formula; system; theory; computed band gap [eV]; measured
anticotunnite lithium oxide; -1.5% biaxial strain in the (100) plane; GLLB-SC; 9.9; unstrained Li2O (Fm-3m): band gap = 8.0 eV (single crystal)